DFT results

ordered Ti0.4Zr0.6N in R-3m, no. 166 by PET-OMAD-S (machine-learned potential) => ΔHf -1.9 eV atom⁻¹
SrCaRu2O6 in I-42m by DFT-LDA => ΔHf -2.2 eV atom⁻¹
Ag2AlSc in Fm-3m, no. 225 by revTPSS => ΔHf -0.3 eV atom⁻¹
SeTaTe3W in P3m1, no. 156 by r2SCAN meta-GGA (remark: doubtful: it includes the strain energy of another functional's geometry) => ΔHf -0.3 eV atom⁻¹
CuNiO4 in Amm2, no. 38 by r²SCAN+rVV10 (remark: doubtful: it includes the strain energy of another functional's geometry) => ΔHf -0.4 eV atom⁻¹
N2Sr in I4/mmm, no. 139 by PET-MAD-S 1.6 (machine-learned potential) => ΔHf -0.7 eV atom⁻¹
Cr2MoSn6 in C222, no. 21 by SevenNet-l3i5 (machine-learned potential) => ΔHf 0.3 eV atom⁻¹
ordered Hf0.8Ti0.2N in C2/m, no. 12 by DFT (PBEsol) => ΔHf -2.0 eV atom⁻¹